Q: What does PBE+D3(BJ) give for Sn3SSe5 (P3m1) (+1% biaxial strain in the (0001) plane)?
A: The strain energy per atom is 1.736 meV per atom and the average in-plane stress (tensile positive) is 1.102 GPa.